Calculated properties

ωB97M-V//ωB97X-D3(BJ) predicts that gaseous Ga(acac)2 (name: bis(acetylacetonato)gallium) has a Ga 4s share of the extra electron's orbital in the rearranged anion of 46 %, a O 2p share of the extra electron's orbital in the rearranged anion of 24 %, a Ga 4p share of the extra electron's orbital in the rearranged anion of 19 %, a C 2p share of the extra electron's orbital in the rearranged anion of 6 % and a root-mean-square radius of the extra electron's orbital in the rearranged anion of 2.0 Å.